First-principles data

- β-silicon nitride [No. 176], O substitutional on N neighboring a C substitutional on Si, charge -1, C1 symmetry: RPBE at r2SCAN's lattice mean distance from C to 3 N neighbours (for the defect's C) 1.512 Å, mean distance from O to 2 Si neighbours (for the defect's O) 1.644 Å